{"compound": "ZrPd6Bi", "space_group": "P4/mmm", "method": "DFT (r2SCAN)", "formation energy [eV per atom]": -0.5}
{"compound": "orthorhombic ordered Mg0.75Hg0.25Se", "space_group": "No. 25", "method": "hybrid DFT (HSE06)", "remark": "doubtful: it includes the strain energy of another functional's geometry", "formation energy [eV per atom]": -1.1}
{"compound": "V7Ru", "space_group": "Im-3m", "method": "DFT-LDA", "formation energy [eV per atom]": -0.2}
{"compound": "trigonal Bi1 H1 In1 Rb1", "space_group": "No. 156", "method": "hybrid DFT (HSE06)", "formation energy [eV per atom]": -0.3}
{"compound": "tetragonal Bi1 Sn3", "space_group": "No. 122", "method": "DFT (r2SCAN)", "formation energy [eV per atom]": 0.1}
{"compound": "orthorhombic Ag1 In4 Ni7", "space_group": "No. 44", "method": "DFT (r2SCAN)", "formation energy [eV per atom]": 0.0}
{"compound": "hexagonal Au2 Co2 Ga1 Sb1", "space_group": "No. 187", "method": "DFT (PBEsol)", "formation energy [eV per atom]": 0.1}
{"compound": "paramelaconite (Cu4O3)", "method": "WC", "remark": "doubtful: it includes the strain energy of another functional's geometry", "formation energy [eV per atom]": -0.5}
{"compound": "trigonal Cu3 La1 Sb2", "space_group": "No. 164", "method": "PET-OMat-S (machine-learned potential)", "formation energy [eV per atom]": -0.4}
{"compound": "triclinic C3H3N7O3", "space_group": "No. 2", "method": "DFT-LDA", "remark": "doubtful: it includes the strain energy of another functional's geometry", "formation energy [eV per atom]": -0.3}
{"compound": "cubic Al4 Pt1 Rh3", "space_group": "No. 229", "method": "DFT (PBEsol)", "formation energy [eV per atom]": -1.0}
{"compound": "triclinic Ag1 As1 Ga3 P1 Se2", "space_group": "No. 1", "method": "PET-OMAD-S (machine-learned potential)", "formation energy [eV per atom]": -0.4}
{"compound": "Ru5Ni3", "space_group": "Cmmm", "method": "SevenNet-0 (machine-learned potential)", "formation energy [eV per atom]": 0.1}
{"compound": "TaCr6Ge6", "space_group": "P6/mmm", "method": "DFT (PBEsol)", "formation energy [eV per atom]": -0.1}
{"compound": "VSi3C4", "space_group": "R3m", "method": "SevenNet-l3i5 (machine-learned potential)", "formation energy [eV per atom]": -0.1}
{"compound": "Rb2MgHgF6", "space_group": "Fm-3m", "method": "DFT-LDA", "formation energy [eV per atom]": -2.8}
{"compound": "tetragonal Ag1 Au1 Cd1 Se4 Si1", "space_group": "No. 82", "method": "PET-OMat-S (machine-learned potential)", "formation energy [eV per atom]": -0.3}
{"compound": "tetragonal Co1 Ge1 Mo2 Ni3 Si5", "space_group": "No. 99", "method": "MACE-MPA-0 (machine-learned potential)", "formation energy [eV per atom]": -0.3}
{"compound": "tetragonal scheelite LuNbO4", "method": "DFT (PBEsol)", "formation energy [eV per atom]": -3.2}
{"compound": "orthorhombic Pd1 Si1 Ti1", "space_group": "No. 62", "method": "MACE-MPA-0 (machine-learned potential)", "formation energy [eV per atom]": -0.9}
{"compound": "Mg5Y", "space_group": "P4/mmm", "method": "hybrid DFT (HSE06)", "remark": "doubtful: it includes the strain energy of another functional's geometry", "formation energy [eV per atom]": -0.1}
{"compound": "hexagonal Br1 H1 O1 Sr1", "space_group": "No. 186", "method": "hybrid DFT (HSE06)", "remark": "doubtful: it includes the strain energy of another functional's geometry", "formation energy [eV per atom]": -2.1}
{"compound": "tetragonal Al1 Ti4 W5", "space_group": "No. 123", "method": "SevenNet-0 (machine-learned potential)", "remark": "doubtful: it relaxed to a cell whose proportions differ from the given one's by over 8%", "formation energy [eV per atom]": -0.2}
{"compound": "orthorhombic C2 Ca1 Mn2", "space_group": "No. 70", "system": "spins ferromagnetic", "method": "DFT-LDA", "remark": "doubtful: it includes the strain energy of another functional's geometry", "formation energy [eV per atom]": -0.3}
{"compound": "monoclinic Ag8 Al1", "space_group": "No. 12", "method": "PET-OMat-S (machine-learned potential)", "formation energy [eV per atom]": 0.0}
{"compound": "HfZrIr2Co2Cd2", "space_group": "P-4m2", "method": "hybrid DFT (HSE06)", "formation energy [eV per atom]": -0.3}
{"compound": "Co2NiCuAl4", "space_group": "Pmm2", "method": "hybrid DFT (HSE06)", "formation energy [eV per atom]": -0.4}
{"compound": "trigonal Ge3 S1 Se2 Te3", "space_group": "No. 156", "method": "PET-OMat-S (machine-learned potential)", "remark": "doubtful: it includes the strain energy of another functional's geometry", "formation energy [eV per atom]": 0.0}
{"compound": "monoclinic Cu1 Ru3 W1", "space_group": "No. 8", "method": "PET-OMat-S (machine-learned potential)", "formation energy [eV per atom]": 0.1}
{"compound": "monoclinic Ga1 In5 Se6", "space_group": "No. 8", "method": "PET-OMAD-S+D3(BJ) (machine-learned potential)", "formation energy [eV per atom]": -0.4}
{"compound": "hexagonal Mn1 Ni7", "space_group": "No. 187", "method": "DFT (r2SCAN)", "formation energy [eV per atom]": -0.1}
{"compound": "tetragonal Cr4 Fe1", "space_group": "No. 87", "method": "r2SCAN-L", "remark": "doubtful: it includes the strain energy of another functional's geometry", "formation energy [eV per atom]": 0.1}